formula	space group	system	theory	result	expt.
Ba5Ta4O14	C2/m	-	r2SCAN meta-GGA	ρ_calc 7.61 g/cm3; energy above the convex hull of competing phases 60 meV atom⁻¹; cohesion energy 6.74 eV per atom; electronic density of states at the Fermi level N(EF) 0.30 per eV per atom	-
FeAs2	Pnnm	-	r2SCAN meta-GGA	ρ_calc 7.60 g/cm3; energy above the convex hull of competing phases -42 meV atom⁻¹; cohesion energy 3.60 eV per atom	density = 7.4 g/cm³ (loellingite)
Ga4BN5	No. 115	-	r2SCAN meta-GGA	ρ_calc 5.10 g/cm3; energy above the convex hull of competing phases 178 meV atom⁻¹; cohesion energy 4.77 eV per atom	-
Ca2BiTaO6	No. 146	-	r2SCAN meta-GGA	ρ_calc 6.66 g/cm3; energy above the convex hull of competing phases 16 meV atom⁻¹; cohesion energy 5.96 eV per atom	-
Th5Ag2Sb	No. 140	-	r2SCAN+rVV10	ρ_calc 10.95 g/cm3; energy above the convex hull of competing phases 113 meV atom⁻¹; cohesion energy 5.33 eV per atom; electronic density of states at the Fermi level N(EF) 1.15 per eV per atom	-
CdP2O6N2H6	No. 147	-	r2SCAN+D4	ρ_calc 3.23 g/cm3; energy above the convex hull of competing phases 25 meV atom⁻¹	-
CoZn2Al4	No. 63	-	r2SCAN meta-GGA	ρ_calc 4.97 g/cm3; energy above the convex hull of competing phases 16 meV atom⁻¹; cohesion energy 3.35 eV per atom; electronic density of states at the Fermi level N(EF) 0.18 per eV per atom	-
CaIrO3	No. 11	-	r2SCAN meta-GGA	ρ_calc 8.20 g/cm3; energy above the convex hull of competing phases 46 meV atom⁻¹; cohesion energy 5.40 eV per atom; electronic density of states at the Fermi level N(EF) 0.24 per eV per atom	-
AsS3	I213	-	r2SCAN+rVV10	ρ_calc 1.78 g/cm3; cohesion energy 3.02 eV per atom	-
Na2ZnB2O5	No. 15	-	r2SCAN meta-GGA	ρ_calc 3.10 g/cm3; energy above the convex hull of competing phases 40 meV atom⁻¹; cohesion energy 5.24 eV per atom	-
Sm2MgGe2	No. 127	-	r2SCAN meta-GGA	ρ_calc 6.62 g/cm3; energy above the convex hull of competing phases -54 meV atom⁻¹; electronic density of states at the Fermi level N(EF) 0.30 per eV per atom	-
Ta26CuC27	No. 225	no spin	r2SCAN meta-GGA	ρ_calc 14.11 g/cm3; cohesion energy 8.33 eV per atom; electronic density of states at the Fermi level N(EF) 0.232 per eV per atom	-
LuHfF7	No. 14	-	r2SCAN meta-GGA	ρ_calc 6.18 g/cm3; energy above the convex hull of competing phases 9 meV atom⁻¹; cohesion energy 6.08 eV per atom	-
Ti25Pd27Sn26	R3	-	r2SCAN meta-GGA	ρ_calc 7.74 g/cm3; energy above the convex hull of competing phases 39 meV atom⁻¹; cohesion energy 4.60 eV per atom; electronic density of states at the Fermi level N(EF) 0.46 per eV per atom	-
Al2VS4	No. 62	-	r2SCAN+rVV10	ρ_calc 3.01 g/cm3; energy above the convex hull of competing phases -9 meV atom⁻¹; cohesion energy 4.82 eV per atom	-
LiGeSeS	No. 12	-	r2SCAN+D4	ρ_calc 3.24 g/cm3; energy above the convex hull of competing phases 79 meV atom⁻¹	-
NaSnN	No. 156	-	r2SCAN+rVV10	ρ_calc 5.00 g/cm3; cohesion energy 3.36 eV per atom	-
Rb3Bi2ScO6	P-3m1	-	r2SCAN meta-GGA	ρ_calc 5.75 g/cm3; energy above the convex hull of competing phases 48 meV atom⁻¹; cohesion energy 4.24 eV per atom	-
La2O3	No. 62	-	r2SCAN meta-GGA	ρ_calc 6.23 g/cm3; cohesion energy 6.87 eV per atom	La2O3 (P-3m1): density = 6.51 g/cm³ (approximate), cohesive energy = 6.98 eV per atom (atomization enthalpy at 298 K, from measured heats, thermochemical cycle)
BaRhSi	No. 129	-	r2SCAN meta-GGA	ρ_calc 5.27 g/cm3; energy above the convex hull of competing phases -54 meV atom⁻¹; cohesion energy 4.90 eV per atom; electronic density of states at the Fermi level N(EF) 0.43 per eV per atom	-
Ca3C24F2	No. 191	-	r2SCAN+rVV10	ρ_calc 2.40 g/cm3; energy above the convex hull of competing phases 89 meV atom⁻¹; cohesion energy 7.08 eV per atom; electronic density of states at the Fermi level N(EF) 0.21 per eV per atom	-
Sr6TiSi5O18	No. 5	-	r2SCAN+rVV10	ρ_calc 3.69 g/cm3; energy above the convex hull of competing phases 37 meV atom⁻¹; cohesion energy 6.38 eV per atom	-
NiBe16Si16As32	No. 1	-	r2SCAN meta-GGA	ρ_calc 4.16 g/cm3; energy above the convex hull of competing phases 31 meV atom⁻¹; cohesion energy 3.84 eV per atom	-
YNi3Zn9	No. 12	-	r2SCAN meta-GGA	ρ_calc 7.77 g/cm3; cohesion energy 2.70 eV per atom; electronic density of states at the Fermi level N(EF) 0.43 per eV per atom	-
Sr3Ru4Sn13	No. 223	-	r2SCAN meta-GGA	ρ_calc 7.55 g/cm3; energy above the convex hull of competing phases 40 meV atom⁻¹; cohesion energy 3.97 eV per atom; electronic density of states at the Fermi level N(EF) 0.50 per eV per atom	-
HfNb2Al2C2	P-3m1	-	r2SCAN meta-GGA	ρ_calc 7.30 g/cm3; energy above the convex hull of competing phases 164 meV atom⁻¹; cohesion energy 6.51 eV per atom; electronic density of states at the Fermi level N(EF) 0.33 per eV per atom	-
BaAgAsS3	No. 14	-	r2SCAN+rVV10	ρ_calc 4.71 g/cm3; energy above the convex hull of competing phases 22 meV atom⁻¹; cohesion energy 3.93 eV per atom	-
CaDyCo2Si2	No. 129	-	r2SCAN meta-GGA	ρ_calc 5.86 g/cm3; energy above the convex hull of competing phases 46 meV atom⁻¹; electronic density of states at the Fermi level N(EF) 0.48 per eV per atom	-
GdAl3	Pm-3m	-	r2SCAN meta-GGA	ρ_calc 5.11 g/cm3; energy above the convex hull of competing phases 36 meV atom⁻¹; cohesion energy 4.12 eV per atom; electronic density of states at the Fermi level N(EF) 0.27 per eV per atom	GdAl3 (hexagonal, P63/mmc): density = 4.96 g/cm³
TaCN3	No. 167	-	r2SCAN meta-GGA	ρ_calc 8.08 g/cm3; cohesion energy 6.42 eV per atom	-
Sn3As2	No. 166	-	r2SCAN+rVV10	ρ_calc 6.66 g/cm3; energy above the convex hull of competing phases 20 meV atom⁻¹; cohesion energy 3.37 eV per atom; electronic density of states at the Fermi level N(EF) 0.29 per eV per atom	-
Nd3MgAlS7	No. 173	-	r2SCAN meta-GGA	ρ_calc 4.39 g/cm3; energy above the convex hull of competing phases -6 meV atom⁻¹	-